Simulation summary

nitrogen on the oxygen site with added fluorine near the interface of a-Al2O3 on a-InGaZnO4 (6.5 Å into the amorphous InGaZnO4 from interface 1) was studied in HSE06 (remark: one site in one model; this method missed its lab check), where its isotropic N-14 hyperfine coupling of the atom with the most spin (charge state +1) equals 31.0 MHz.